{"compound": "amorphous SiO2 with 4.1 OH per nm²", "system": "band of the bend of OH bonded to Si (one mode per cell) at the reacting site after the step O-H* + O-Hf(NEtMe)3* → (O)2Hf(NEtMe)2* + HNEtMe (earlier: Hf(NEtMe)4 binds at O-H and loses NEtMe as HNEtMe), 1.5 nm² cell", "method": "r2SCAN+rVV10", "remark": "such values missed their lab check in r2SCAN+rVV10; one small patch, and a learned potential made the glass; the product may have lower forms", "harmonic wavenumber [cm-1]": 935}
{"compound": "clean (001)-oriented C54 TiSi2 surface", "system": "surface Si atom (bonded to 2 Si and 4 Ti, and to In of the adsorbate; level with the adsorbate-free surface's top heavy atom; one of 2 alike) beside reacted InMe3 (split into C2H6In (on Si and Ti) and CH3 (on Si)), at a coverage of 0.64/nm²", "method": "r2SCAN ΔSCF on r2SCAN+rVV10 geometries", "remark": "its lab check passed, but had no case like this; the thin slab distorts; the surface is metastable, as it has a lower form; other products may be lower", "core-level Si 2p3/2 binding energy (from the Fermi level, calibrated to one measured line) [eV]": 99.01, "core-level Si 2p3/2 binding-energy shift (relative to the substrate's own line) [eV]": 0.03, "initial-state part of the Si 2p3/2 shift (relative to the substrate's own line) [eV]": 0.12, "final-state (screening) part of the Si 2p3/2 shift (relative to the substrate's own line) [eV]": -0.09}
{"compound": "Ga2O3 with an amorphous structure", "system": "O atom (bonded to 3 Ga; 1.74 Å from the defect) at an O vacancy holding two H (charge +2; as one H on metal and a hydroxyl; the missing O was bonded to 3 Ga; nearest metals Ga at 1.8 Å, Ga at 1.9 Å, Ga at 2.4 Å, Ga at 3.1 Å and Ga at 3.5 Å)", "method": "LAK on r2SCAN geometries", "remark": "such values missed their lab check; a learned potential made the glass", "quadrupole coupling C_Q of ¹⁷O [MHz]": 5.12}
{"compound": "InGaZnO4 with an amorphous structure", "system": "Zn atom (bonded to 4 O; 3.06 Å from the defect) at an O vacancy (charge +2; the missing O was bonded to 3 In and 1 Ga; nearest metals Ga at 2.1 Å, In at 2.3 Å, In at 2.4 Å, In at 2.5 Å and Zn at 3.1 Å)", "method": "LAK on r2SCAN geometries", "remark": "such values missed their lab check; a learned potential made the glass; includes a lasting rearrangement of the glass", "quadrupole coupling C_Q of ⁶⁷Zn [MHz]": -23.8}
{"compound": "F⁻-mediated splitting of Si(OH)3-OSiH3 (SiO2 model cluster) at its Si–O bond under aqueous conditions", "system": "no further explicit waters, etchant at 1 mol/L, associative path", "method": "LC-ωPBE-D3(BJ)/SMD//B3LYP-D4", "remark": "this method missed its lab check; with so few waters the separated reactants lie too high, so the etchant seems too reactive", "Gibbs energy of the reactant complex relative to the separated reactants (25 °C) [kJ/mol]": -38.8, "Gibbs energy of the first transition state relative to the separated reactants (Si-F forms, 25 °C) [kJ/mol]": -17.1, "Gibbs energy of the intermediate relative to the separated reactants (adduct, 25 °C) [kJ/mol]": -44.8, "Gibbs energy of the second transition state relative to the separated reactants (Si-O breaks, 25 °C) [kJ/mol]": 1.9, "Gibbs energy of the product complex relative to the separated reactants (25 °C) [kJ/mol]": -26.7}
{"compound": "rock salt AlN with Be on 4.17% of the cation sites and O on 4.17% of the anion sites", "system": "stress-free, one quasi-random Al46Be2N46O2 cell", "method": "HSE06 on r2SCAN+rVV10 geometries", "remark": "this method missed its lab check", "calculated band gap (counting any defect levels) [eV]": 6.1}
{"compound": "O-precovered Ru(0001) (θ = 0.25 ML, hcp hollows, 2×2 structure)", "system": "HfCl4 adsorbed, cell footprint 1.01 nm²", "method": "transition-state theory on optB88-vdW//r2SCAN+rVV10", "remark": "not checked against measurements", "Arrhenius activation energy of molecular desorption (250 °C) [eV]": 2.23, "log10 of the rate constant of molecular desorption in s⁻¹ (150 °C)": -9.6, "log10 of the rate constant of molecular desorption in s⁻¹ (250 °C)": -4.5, "log10 of the rate constant of molecular desorption in s⁻¹ (350 °C)": -1.1, "log10 of the rate constant of molecular desorption in s⁻¹ (450 °C)": 1.3}
{"compound": "gas-phase dissociative ionization e⁻ + BH3(OMe2) → BH3⁺ + Me2O + 2 e⁻", "method": "B2GP-PLYP-D3(BJ)//ωB97X-D3(BJ)", "remark": "not checked against measurements", "thermochemical threshold energy at 0 K [eV]": 12.58}
{"compound": "HF2⁻-mediated Si–N bond breaking in the Si(NHSiH3)(NH2)2-NHSiH3 cluster model of silicon nitride in water", "system": "with 3 extra explicit water molecules and 1 M etchant, via an associative route", "method": "ωB97M-V/SMD//B3LYP-D4", "remark": "this method missed its lab check", "Gibbs energy of the fourth intermediate relative to the separated reactants (adduct, 25 °C) [kJ/mol]": 10.9, "Gibbs energy of the fifth intermediate relative to the separated reactants (adduct, 25 °C) [kJ/mol]": 10.5, "Gibbs energy of the fourth transition state relative to the separated reactants (Si-N breaks, 25 °C) [kJ/mol]": 13.2, "Gibbs energy of the product complex relative to the separated reactants (25 °C) [kJ/mol]": -34.1}
{"compound": "coherently strained Ru on Ti(0001)", "method": "GGA-PBEsol", "remark": "the same calculation in r2SCAN+rVV10 missed its lab check on wetting; the slab's magnetism may be an artefact", "energy per atom to add monolayer 3 from the unstrained bulk metal [eV]": 0.18}
{"compound": "gas-phase dissociative ionization e⁻ + SnEtCl → SnEt⁺ + Cl + 2 e⁻", "method": "CCSD(T)//ωB97X-D3(BJ)", "remark": "not checked against measurements", "thermochemical threshold energy at 0 K [eV]": 10.67}
{"compound": "CH3NCH adsorbed on Al-terminated Al3Ta(110)", "method": "RPBE//rev-vdW-DF2", "remark": "the same calculation in rev-vdW-DF2 missed its lab check", "formation energy (against CH4(g), NH3(g) and H2(g)) [eV]": 2.82}
{"compound": "C-type (bixbyite) In2O3(111) without adsorbates", "system": "C atom (in C5H7O2; bonded to 3 H and C; one of 2 alike) of reacted acetylacetone (enol) (split into C5H7O2 (on In) and H (on O)), at a coverage of 0.56/nm²", "method": "r2SCAN ΔSCF on r2SCAN+rVV10 geometries", "remark": "not checked against measurements; other products may be lower", "core-level C 1s binding-energy shift (relative to C bonded to 3 H and C in gaseous Hacac, 1.49 Å from its heavy neighbour) [eV]": -0.94, "initial-state part of the C 1s shift (relative to C bonded to 3 H and C in gaseous Hacac, 1.49 Å from its heavy neighbour) [eV]": 0.37, "final-state (screening) part of the C 1s shift (relative to C bonded to 3 H and C in gaseous Hacac, 1.49 Å from its heavy neighbour) [eV]": -1.31}
{"compound": "cubic boron arsenide", "system": "Fe interstitial, charge q = 0, 2S = 2, n_def = 1×10²⁰ cm⁻³, T = 300 K, BTE-RTA", "method": "HSE06 (partly with r2SCAN force constants) + T-matrix and Boltzmann transport", "remark": "the same calculation in r2SCAN missed its lab check; leaves out scattering by the defect's spin or reorientation; from a small supercell, whose images affect the defect strongly", "phonon frequency (below which 50% of the heat is carried) [THz]": 2.4, "phonon mean free path (below which 50% of the heat is carried) [nm]": 590}
{"compound": "gas-phase dissociative ionization e⁻ + 2-C5F8 → CF3CFCCCF3⁺ + F + 2 e⁻", "system": "parent molecule: octafluoro-2-pentyne", "method": "r2SCAN-D4//ωB97X-D3(BJ)", "thermochemical threshold energy at 0 K [eV]": 13.49}
{"compound": "the gas-phase reaction [Bi(OMe)3]2 → 2 Bi(OMe)3", "method": "a collision-limit estimate on PBE0-D3(BJ)", "remark": "not checked against measurements", "log10 of an upper bound on the high-pressure rate constant in s⁻¹ (200 °C)": 10.5, "log10 of an upper bound on the high-pressure rate constant in s⁻¹ (300 °C)": 12.1}
{"compound": "interstitial H at the interface between SiO2 and Si0.5Ge0.5(001) strained to the Si lattice", "system": "2.1 Å into the Si0.5Ge0.5 from interface 1, 2 Si neighbours at charge +1, 1 Si at charge -1", "method": "HSE", "remark": "one site in one model; shallow levels aren't counted; its depth differs with its charge", "stable charge with the Fermi level at the VBM of Si0.5Ge0.5 [e]": 1, "stable charge with the Fermi level at the CBM of Si0.5Ge0.5 [e]": -1}
{"compound": "Ti-site-substituted BaTiO3 in the perovskite structure (4 Hf per 8 f.u.)", "system": "one quasi-random cell, stress-free, space group Cc", "method": "HSE06 on r2SCAN+rVV10 geometries", "remark": "not checked against measurements", "calculated band gap [eV]": 4.2}
{"compound": "bare Cu(111) surface", "system": "RuO4 adsorbed on a full inhibitor layer of ethanol (bound by EtOH → C2H5O* + ½ H2; 4.7 per nm²), less one molecule per cell,, cell footprint 1.48 nm²", "method": "r2SCAN+rVV10", "remark": "not checked against measurements; the inhibitors move aside, over an unknown barrier", "molecular adsorption energy (negative if bound) [eV]": -3.78}
{"compound": "gas-phase reaction Pd(CO)2 → Pd(CO) + CO", "method": "a collision-limit estimate on PBE0-D3(BJ)", "remark": "not checked against measurements", "log10 of an upper bound on the high-pressure rate constant in s⁻¹ (200 °C)": 0.8, "log10 of an upper bound on the high-pressure rate constant in s⁻¹ (300 °C)": 3.5, "log10 of an upper bound on the high-pressure rate constant in s⁻¹ (400 °C)": 5.5}
{"compound": "unsupported (110) nanosheet comprising 8 cationic layers of t-Hf0.5Zr0.5O2 (P42/nmc)", "system": "indices based on a 3.6 × 3.6 × 5.2 Å unit cell, layered Hf/Zr ordering, bare surfaces", "method": "r2SCAN+rVV10", "remark": "not checked against measurements; it may have no barrier to the lower form; only metastable", "surface stress along the cell's 5.06 Å edge (positive if tensile) [N/m]": 2.63, "surface stress perpendicular to the cell's 5.06 Å edge (positive if tensile) [N/m]": 5.02, "magnitude of the shear surface stress along the cell's 5.06 Å edge [N/m]": 0.03}
{"compound": "SiH2I2 + N2H4 → SiH2INHNH2 + HI (gas-phase protonolysis)", "method": "transition-state theory with Eckart tunneling on r2SCAN-D4//ωB97X-D3(BJ)", "remark": "the same calculation in ωB97M-V missed its lab check on rates", "log10 of the rate constant in cm³ molecule⁻¹ s⁻¹ (100 °C, high-pressure limit)": -14.3, "log10 of the rate constant in cm³ molecule⁻¹ s⁻¹ (200 °C, high-pressure limit)": -14.3, "log10 of the rate constant in cm³ molecule⁻¹ s⁻¹ (300 °C, high-pressure limit)": -14.3, "log10 of the rate constant in cm³ molecule⁻¹ s⁻¹ (400 °C, high-pressure limit)": -14.3}
{"compound": "MnP-type NiSi", "space_group": "Pnma", "system": "N on Si's site", "method": "r²SCAN", "remark": "not checked against measurements", "relaxation volume [Å³]": -3.8, "slope of the formation energy with tensile biaxial strain in the (001) plane [meV/%]": 105, "slope of the formation energy with tensile strain under uniaxial stress along [100] [meV/%]": 14}
{"compound": "reaction CO* → C* + O* on N-terminated ε-TaN(10-11)", "method": "RPBE//rev-vdW-DF2", "activation barrier from the adsorbed reactant [eV]": 0.77, "energy of the transition state relative to the gas-phase reactant [eV]": -0.45}